First-principles data

| Compound | Symmetry | System | Theory | Result | expt. |
|---|---|---|---|---|---|
| WHfS₄ | C2/m | lattice fixed to that of HfZrS₄ | rev-vdW-DF2 | mean nearest-neighbour (NN) spacing 2.499 Å; average of the 6 shortest interatomic distances from the W site 2.488 Å | - |
| ordered PtSe₀.₅Te₁.₅ | C2/m | - | DFT (PBEsol) | formation energy from the elements -0.4 eV per atom | - |
| ordered PdSn₀.₅Ge₀.₅ | Pmn2₁ | -2% uniaxial strain parallel to [100] | rVV10 | cell volume per atom 19 A^3/atom | - |
| 3R-tungsten(IV) sulfide | - | at 1 gigapascals | DFT (PBE) | computed minimum direct band gap 1.957 eV | WS2 (3R, R3m) at ambient pressure: smallest direct gap = 2.06 eV (77 K, A exciton transition energy, exciton binding not added) |
| orthorhombic calcium dichloride | Pnnm | - | HSE06@PBE | computed bandgap 7.2 eV | band gap = 10.5 eV (single crystal, XPS and quantum yield) |
| CoVGe | P6₃/mmc | - | DFT (PBEsol) | theoretical density 8.359 g/cm^3; mean nearest-neighbour (NN) spacing 2.409 Å; lattice parameter along the a axis 4.079 Å; c-axis lattice parameter 5.033 Å; average of the 14 shortest interatomic distances from the V site 2.648 Å | - |
| Co₃FeB₄ | Cm | - | MACE-MPA-0 (machine-learned potential) | lowest optical phonon frequency at Γ (imaginary shown as negative) 121.1 cm^-1 | - |
| CuNa₂Ge₂O₆ | P2₁/c | - | DFT (PBE) | formation energy from the elements -1.5 eV per atom | - |